First-principles data

formula  space group  system  theory  remark  result
Li₂Ni₃Ga  R3̄m, no. 166  +2% biaxial (101̄0) strain at constant perpendicular cell length  GGA-PBEsol  -  DOS within ~0.2 eV of E_F 0.619 states/eV per atom; mean in-plane stress σ_∥ (positive = tensile) 4.613 GPa
Sr₂MgIrO₆  Fm3̄m, no. 225  (111)-plane biaxial strain: +2%  LAK  -  DOS within ~0.2 eV of E_F 0.725 states/eV per atom
Ga3N2P  P3m1  -  GGA-PBE  -  DOS within ~0.2 eV of E_F 0.075 states/eV per atom
ordered IrSi₀.₂₅Ge₀.₇₅  R3, no. 146  -  vdW-DF-cx  doubtful  DOS within ~0.2 eV of E_F 0.125 states/eV per atom
ordered Hf₀.₆Zr₀.₄C  R3̄m, no. 166  -  r2SCAN meta-GGA  -  DOS within ~0.2 eV of E_F 0.125 states/eV per atom
Mg2CuZnS4  P4mm  -  GGA-PBE  -  DOS within ~0.2 eV of E_F 0.376 states/eV per atom
Y₂CuO₄  I4/mmm, no. 139  -  PBE+U  doubtful  DOS within ~0.2 eV of E_F 0.094 states/eV per atom
W₇Co  Cmmm, no. 65  -  DFT-LDA  -  DOS within ~0.2 eV of E_F 0.805 states/eV per atom; near-E_F spin polarization -25.35 %; largest local spin magnetic moment μ_spin 1.085 μ_B